First-principles data

Task: estimate the DFT (LDA) result for Ge3 S2 Sb2 Se1 Te3 (space group #8) (remark: doubtful: it includes the strain energy of another functional's geometry).
Answer: energy of mixing from Ge3Sb2Se3Te3 and Ge3Sb2S3Te3 in the Cm structure -0.312 meV/atom